Simulation summary

Calculations on MoCd₆ (space group #225) with PBEsol yield a density of 8.732 g/cm³, an average nearest-neighbor distance ⟨d_NN⟩ of 2.959 angstrom, a unit-cell parameter a of 8.369 angstrom and a mean distance d_avg of the 10 nearest atoms from the Cd site of 2.959 angstrom.